Simulation summary

With r2SCAN, we obtain for BaZnP₂O₇ in P-1 (at 600 K) a κL of 1.0 W/m-K, a lattice thermal conductivity κ_pure of isotopically pure material of 1.0 W/m-K, a lattice thermal conductivity at a grain size of 100 nm of 0.98 W/m-K, a lattice contribution to the thermal diffusivity of 0.38 mm²/s, a heat capacity at constant volume (Cv) of 2.75 MJ/(m³ K) and an anharmonic phonon line width in % of frequency (heat-capacity-weighted average) of 6.5. Calculations on LaZnSbO in P4/nmm (at 300 K) with r2SCAN yield a κL of 3.7 W/m-K, a lattice thermal conductivity κ_pure of isotopically pure material of 3.7 W/m-K, a lattice thermal conductivity at a grain size of 100 nm of 2.7 W/m-K, a lattice contribution to the thermal diffusivity of 2.1 mm²/s, a heat capacity at constant volume (Cv) of 1.79 MJ/(m³ K) and an anharmonic phonon line width in % of frequency (heat-capacity-weighted average) of 2.5. Calculations on alpha-Ta2C in P-3m1 (at 600 K) with r2SCAN (remark: metallic, and in good metals electrons carry most of the heat; by r2SCAN, their part is 52 W/(m K) at 300 K; the lattice part leaves out scattering by electrons, so may be too high) yield a κph ∥ a of 110 W/m-K, a lattice thermal conductivity κl in the b direction of 110 W/m-K and a lattice thermal conductivity along the c axis of 39 W/m-K. With r2SCAN, we obtain for LiLa(CN₂)₂ in P2₁/m (at 600 K) a κL of 2.1 W/m-K, a lattice thermal conductivity κ_pure of isotopically pure material of 2.1 W/m-K, a lattice thermal conductivity at a grain size of 100 nm of 1.9 W/m-K, a lattice contribution to the thermal diffusivity of 0.79 mm²/s, a heat capacity at constant volume (Cv) of 2.70 MJ/(m³ K) and an anharmonic phonon line width in % of frequency (heat-capacity-weighted average) of 7.3. With r2SCAN+rVV10, we obtain for CdSnSbAs in I2₁2₁2₁ (at 300 K) a κL of 4.6 W/m-K, a lattice thermal conductivity κ_pure of isotopically pure material of 4.6 W/m-K, a lattice thermal conductivity at a grain size of 100 nm of 2.2 W/m-K, a lattice contribution to the thermal diffusivity of 3.6 mm²/s, a heat capacity at constant volume (Cv) of 1.28 MJ/(m³ K) and an anharmonic phonon line width in % of frequency (heat-capacity-weighted average) of 1.7. With r2SCAN, we obtain for double perovskite Ba₂ScNbO₆ (at 300 K) a κL of 7.0 W/m-K, a lattice thermal conductivity κ_pure of isotopically pure material of 7.0 W/m-K, a lattice thermal conductivity at a grain size of 100 nm of 5.0 W/m-K, a lattice contribution to the thermal diffusivity of 2.9 mm²/s, a heat capacity at constant volume (Cv) of 2.43 MJ/(m³ K) and an anharmonic phonon line width in % of frequency (heat-capacity-weighted average) of 2.2. Calculations on Ni2FeNbO6 in R3 (at 600 K) with r2SCAN+U yield a κph ∥ a of 4.2 W/m-K, a lattice thermal conductivity κl in the b direction of 4.2 W/m-K and a lattice thermal conductivity along the c axis of 4.2 W/m-K. Calculations on SrBi₂O₆ in P-31m (at 600 K) with r2SCAN yield a κL of 3.0 W/m-K, a lattice thermal conductivity κ_pure of isotopically pure material of 3.0 W/m-K, a lattice thermal conductivity at a grain size of 100 nm of 2.3 W/m-K, a lattice contribution to the thermal diffusivity of 1.2 mm²/s, a heat capacity at constant volume (Cv) of 2.43 MJ/(m³ K) and an anharmonic phonon line width in % of frequency (heat-capacity-weighted average) of 3.0. With r2SCAN+rVV10, we obtain for CsNaSe in P4/nmm (at 300 K) a κph ∥ a of 1.6 W/m-K, a lattice thermal conductivity κl in the b direction of 1.6 W/m-K and a lattice thermal conductivity along the c axis of 1.0 W/m-K. Calculations on LaCrSeO₆ in P-31c (at 600 K) with r2SCAN+U yield a κL of 3.7 W/m-K, a lattice thermal conductivity κ_pure of isotopically pure material of 3.7 W/m-K, a lattice thermal conductivity at a grain size of 100 nm of 3.2 W/m-K, a lattice contribution to the thermal diffusivity of 1.2 mm²/s, a heat capacity at constant volume (Cv) of 3.02 MJ/(m³ K) and an anharmonic phonon line width in % of frequency (heat-capacity-weighted average) of 2.3. With r2SCAN+rVV10, we obtain for Sr5Se4S in I4/mmm (at 600 K) a κph ∥ a of 5.2 W/m-K, a lattice thermal conductivity κl in the b direction of 5.2 W/m-K and a lattice thermal conductivity along the c axis of 3.8 W/m-K. With r2SCAN, we obtain for Nd₃UO₆Cl₃ in P6₃/m (at 300 K) a κL of 1.5 W/m-K, a lattice thermal conductivity κ_pure of isotopically pure material of 1.6 W/m-K, a lattice thermal conductivity at a grain size of 100 nm of 1.3 W/m-K, a lattice contribution to the thermal diffusivity of 0.71 mm²/s, a heat capacity at constant volume (Cv) of 2.16 MJ/(m³ K) and an anharmonic phonon line width in % of frequency (heat-capacity-weighted average) of 3.3.